With r²SCAN, we obtain for NiCoSe4 in Pnma (remark: the magnetic order is undecided) a net moment of 0.0 μB/atom. With r2SCAN+U+rVV10, we obtain for FeO(OH)·H2O in P1 a net moment of 0.0 μB/atom. Calculations on YTa3N6 in P21/m with r²SCAN yield a net moment of 0.0 μB/atom. Calculations on Mn3OsIr8B4 in R3m with r²SCAN (remark: the magnetic order is undecided) yield a net moment of 0.2 μB/atom. Calculations on Cd2Mn3O8 in C2/m with r2SCAN+U (remark: the magnetic order is undecided) yield a net moment of 0.7 μB/atom. Calculations on RbFeSe2 in C2/c with r²SCAN yield a net moment of 0.0 μB/atom. Calculations on Fe3Ni3Sb4 in P2/m with r2SCAN+rVV10 (remark: the magnetic order is undecided) yield a net moment of 0.8 μB/atom. With r2SCAN+rVV10, we obtain for CuWF8 in C2/c a net moment of 0.0 μB/atom. With r²SCAN, we obtain for Mn2Pd2ZnAl in P4/mmm a net moment of 1.4 μB/atom. Calculations on BeAl2SiN4 in Pc with HSE06 yield a net moment of 0.0 μB/atom. Calculations on Nb4Mn4Fe9Os3Ge4 in R3 with r2SCAN+rVV10 yield a net moment of 1.4 μB/atom. With r²SCAN, we obtain for BaZnAs2O5 in C2/c a net moment of 0.0 μB/atom. With r2SCAN+U, we obtain for BaCeCl5 in C2/c (remark: the magnetic order is undecided) a net moment of 0.1 μB/atom. With r2SCAN+rVV10, we obtain for Y2RuO7 in P4/mbm a net moment of 0.0 μB/atom. With r²SCAN, we obtain for HoTi3Sn in I4/mmm (remark: 4f moments left out; the magnetic order is undecided) a net moment of 0.3 μB/atom. With r²SCAN, we obtain for In3WN5 in Pnma a net moment of 0.0 μB/atom. Calculations on InAlNbSe5 in P-1 with r2SCAN+rVV10 yield a net moment of 0.0 μB/atom. With HSE06, we obtain for NaLaRe2O6 in Pmc2_1 a net moment of 0.0 μB/atom. Calculations on Mn2CoRh in Immm with r²SCAN yield a net moment of 0.0 μB/atom. With r²SCAN, we obtain for MnIrB in Amm2 a net moment of 0.1 μB/atom. Calculations on Ru4Nb13O44 in I-4 with r²SCAN yield a net moment of 0.0 μB/atom. With r²SCAN, we obtain for Ni2Pd9InSe2 in P4/mmm (remark: the magnetic order is undecided) a net moment of 0.2 μB/atom. Calculations on Li2Mg(CO3)2 in R-3 with r²SCAN yield a net moment of 0.0 μB/atom. Calculations on NaLi3Sr2S4 in P3m1 with r2SCAN+rVV10 yield a net moment of 0.0 μB/atom. Calculations on PdTa2O7 in Pnna with r2SCAN+rVV10 yield a net moment of 0.0 μB/atom. Calculations on TaV2C2 in C2 with r²SCAN yield a net moment of 0.0 μB/atom. Calculations on V14Fe3B2 in Cmmm with r²SCAN yield a net moment of 0.1 μB/atom. Calculations on FePd6Pt in Fm-3m with r²SCAN yield a net moment of 0.7 μB/atom. With r2SCAN+rVV10, we obtain for InGeO in P4_2/mcm a net moment of 0.0 μB/atom. With r2SCAN+rVV10, we obtain for PdTe4 in P1 a net moment of 0.0 μB/atom. Calculations on BaNb2Co2As4 in Amm2 with r²SCAN (remark: the magnetic order is undecided) yield a net moment of 0.0 μB/atom. With r²SCAN, we obtain for CaAgCuCl4 in P2_1/c a net moment of 0.0 μB/atom.